Calculated properties

La4 O27 Ti2 W7 (P321, trigonal), wavelength: 633, thickness: 10; r2SCAN meta-GGA; CIELAB red–green component: 42; color coordinate b*: 62; CIELAB chroma: 75; solar absorptance of a flat surface: 38 %; luminous transmittance in daylight (10 nm film): 92 %; width of the photon-energy range with indefinite permittivity: 0.00 eV
O8 Sn1 Te3 (Ia-3, cubic); r2SCAN meta-GGA; lightest principal electron mass: 1.17 mₑ; maximum directional electron effective mass: 1.17 mₑ; energy separation to the next conduction band at the CBM: 0.37 eV; smallest splitting between the lowest and next conduction bands near the conduction band minimum: 0.18 eV; abs(E_c↑ − E_c↓): 0.00 eV; effective hole mass m_h* along the direction of smallest mass: 13.07 mₑ
N5 Sc3 Zr2 (I4/mmm, tetragonal); r²SCAN+rVV10; formation energy: -2.21 eV per atom
TlGa2I3 (P21/m), (10-1) surface; r²SCAN+rVV10; surface energy: 0.24 J/m²
(010)-oriented Ge2 Si1 Y1 surface (Cmcm, orthorhombic); r²SCAN+rVV10; surface energy: 0.83 J/m²
ordered Ge0.25Si0.75S2 (P-4, tetragonal); r²SCAN+rVV10; mean linear thermal expansion coefficient at room temperature within the full quasi-harmonic approximation (r2SCAN): 10.2 ppm/°C; proportion of the positive part of the thermal expansion coefficient α at room temperature cancelled by phonons with Grüneisen parameter γ < 0, from the r2SCAN functional: 0.00 %
Ni2 Pd1 Sn4 (C2/m, monoclinic); r2SCAN meta-GGA; volume: 18.7 Å3/atom
O6 Sn1 Ti1 W1 (P2_1/c, monoclinic); Meep, on r²SCAN with the gap of HSE06; metalens zone efficiency at 532 nm: 25 %
FePtSb6 (Pn-3), (100) surface, no spin; r2SCAN meta-GGA; surface energy: 0.89 J/m²
Al2 Ca4 Ge2 O12 (P1, triclinic); r²SCAN+rVV10; shear modulus μ: 70 GPa; Young's modulus E: 179 GPa
Er2 Hf1 S5 (Pnma, orthorhombic); r²SCAN+rVV10; bulk modulus: 99 GPa
LiBe2AlGe4S8Cl8 (Cc); r2SCAN meta-GGA; volume: 25.3 Å3/atom
Be2 Cl1 F7 (Cc, monoclinic); BSE on r²SCAN; linear dichroism at the Cl 1s absorption edge: 1.43 Mb; BSE core-exciton binding energy of the first Cl K-edge peak: 7.0 eV
C3 N1 Ti4 (R-3m, rhombohedral); r2SCAN meta-GGA; volume: 10.0 Å3/atom
Sb1 Sc1 Zr1 (I4/mmm, tetragonal); r²SCAN+rVV10; volume: 22.8 Å3/atom
O2 Pb1 Tl2 (Cm, monoclinic); rev-vdW-DF2; volume: 21.5 Å3/atom